DFT results

molybdic anhydride-II in P21/m was studied in G₀W₀@r2SCAN, where its calculated minimum direct G0W0 band gap without excitonic effects equals 4.61 eV. TaAu2 in I4/mmm was studied in r2SCAN+rVV10, where its signed spin polarisation of the current (majority +, minority −) equals 0.00 %, its rms Fermi velocity equals 4.87 10⁵ m/s, its minimum plasma frequency over all directions equals 4.29 eV, its electron mean free path–resistivity product λρ_0 equals 13.2 10⁻¹⁶ Ω m², its resistivity × electron MFP, best axis equals 12.5 10⁻¹⁶ Ω m² and its ρλ along the worst axis equals 13.7 10⁻¹⁶ Ω m². LuB3O6 in Ibam was studied in DFT (r2SCAN), where its magnetic moment per atom equals 0.00 μB/atom. Within DFT (r2SCAN), Sn5Zn6Sb12 in I-43m is found to have a modulus of rigidity of 22 GPa and a Young's modulus of 56 GPa. the (10-10) BiMg2N surface in P63/mmc was studied in DFT (r2SCAN), where its workfunction equals 3.84 eV. Within r2SCAN+U, V2SiO4 in Fd-3m (temperature: 600) is found to have a 4-phonon to total scattering rate ratio τ_4ph⁻¹/τ_tot⁻¹ for heat-carrying modes (phonon BTE, r2SCAN+U, 600 K) of 14.3 % and a mean free path at which the normalized cumulative κph reaches 0.5 at 600 K in r²SCAN+U BTE calculations of 34.9 nm. GeS2 (germanium disulphide) in I-42d (carriers: electrons) was studied in PBEsol, with HSE06's band energies, where its acoustic-phonon resistivity share ρac/ρ for electrons (nearest 5%) equals 0.00 % and its HSE06 electron DOS effective mass equals 2.18 mₑ. Within r2SCAN+U, Ta4Cu2O11 in C2/c is found to have a volume per atom of 12.3 Å³ per atom. Within AMSET (r2SCAN's bands fitted to HSE06's, with spin-orbit coupling), cadmium gallium oxide spinel (temperature: 300, bands: hse06, carriers: electrons, doping: 19) is found to have a Seebeck coefficient calculated with AMSET at 300 K and an electron concentration of 10¹⁹ cm⁻³ of -115 uV/K, a (S²σ)_max (n-type, T = 300 K, AMSET) of 3.8 μW/(cm K²), an n-type PF_max at 300 K (AMSET, best axis) of 3.8 μW/(cm K²), a ratio of the maximum n-type power factor along the best axis to the worst-axis power factor at the same carrier concentration (AMSET, 300 K) of 1.0 and a peak dimensionless figure of merit for electron carriers at 300 K with an assumed phonon thermal conductivity κph of 0.10. Within r2SCAN+rVV10, the (201) Ca4O2F6 surface in Cmmm (remark: may be polar) is found to have a specific surface energy of 0.73 J m⁻². Within r2SCAN+D3, SbOCl2 in Cm is found to have a binding energy of the indirect exciton with lattice screening of 0.0497 eV, a ground-state exciton binding energy including lattice screening of 0.0497 eV, a radius of the lowest-energy exciton including ionic screening of 9.0 Å, a relative reduction in binding energy of the lowest exciton (direct or indirect) due to ionic screening of 71 % and a ħω_ph at 90% of cumulative ionic screening of 40 meV. Y4SiS3 in I4/mmm (spin-orbit: if heavy) was studied in phonons alone in r2SCAN, at 300 K, where its resistivity due to electron-phonon scattering at 300 K equals 19.86 μΩ·cm and its electron MFP at 300 K (r²SCAN, incl. SOC correction if any) equals 9.3 nm.